{"compound": "Y3ZrO", "space_group": "R-3m, no. 166", "system": "W atom occupying a Zr lattice site, 1 in 7", "method": "optB88-vdW", "density of states within about 0.4 eV of the Fermi level [states/eV per atom]": 1.086}
{"compound": "Rh5PtAl6", "space_group": "C2/m, no. 12", "method": "optB88-vdW", "density of states within about 0.4 eV of the Fermi level [states/eV per atom]": 0.335}
{"compound": "Ti4CoCu3", "space_group": "P4mm, no. 99", "system": "Mo atom occupying a Ti lattice site (site 1 of 3), 1 in 16", "method": "BEEF-vdW", "density of states within about 0.4 eV of the Fermi level [states/eV per atom]": 0.802}
{"compound": "PdAu9Ag2", "space_group": "P4/mmm", "system": "neutral Pd-on-Ag antisite, 24-atom cell", "method": "HSEsol", "density of states within about 0.4 eV of the Fermi level [states/eV per atom]": 0.250}
{"compound": "Ti3FePd12", "space_group": "P-6m2, no. 187", "method": "r2SCAN", "remark": "doubtful: the average over energy may be far from the value at the Fermi level itself, and can even change the other way", "density of states within about 0.4 eV of the Fermi level [states/eV per atom]": 0.442, "spin polarisation near the Fermi level [%]": -15.82}
{"compound": "Sr2Rh4Ga3Sn", "space_group": "P-4m2, no. 115", "method": "BLYP", "density of states within about 0.4 eV of the Fermi level [states/eV per atom]": 0.463}
{"compound": "Sn4GeSi9", "space_group": "Cm, no. 8", "system": "neutral Sn monovacancy (site 4 of 4), 42-atom cell", "method": "HSE12s", "remark": "doubtful: a label or description may not fit the structure that was computed", "density of states within about 0.4 eV of the Fermi level [states/eV per atom]": 0.121}
{"compound": "Pd2Cu2Sn", "space_group": "C2/m", "system": "Pt substituting for Pd, 1 in 12", "method": "r2SCAN", "density of states within about 0.4 eV of the Fermi level [states/eV per atom]": 0.356}
{"compound": "TiIr2Ga", "space_group": "P4/mmm, no. 123", "system": "Al atom occupying a Ga lattice site, 1 in 8", "method": "PBEsol", "density of states within about 0.4 eV of the Fermi level [states/eV per atom]": 0.518}
{"compound": "Sn6Ge14As", "space_group": "P1", "system": "far pair", "method": "SOGGA", "density of states within about 0.4 eV of the Fermi level [states/eV per atom]": 0.229}
{"compound": "delta-WN", "space_group": "P-6m2", "method": "optB88-vdW", "density of states within about 0.4 eV of the Fermi level [states/eV per atom]": 0.523}
{"compound": "Zr3Ti2Pt3", "space_group": "P63/mcm", "method": "PBEsol", "density of states within about 0.4 eV of the Fermi level [states/eV per atom]": 1.028}